First-principles data

Calculations on Ge4As2Te7 (R-3m) with r²SCAN+rVV10 yield a m_e* of 0.16 m0. Calculations on AuMgF6 (C2/c) with r2SCAN yield a m_e* of 3.60 m0. Calculations on BiVO4 (Cmcm) with r2SCAN yield a m_e* of 1.10 m0. With r2SCAN, we obtain for Sr2CaWO6 (C2/m) a m_e* of 1.10 m0.